{"formula": "URe3O12", "sg": "Im-3m, #229", "xc": "PBEsol", "remark": "doubtful: the cell and its end members may not have kept one structure", "energy relative to the composition-weighted average of UO3 and ReO3 in their Pm-3m forms [meV atom⁻¹]": 129.7}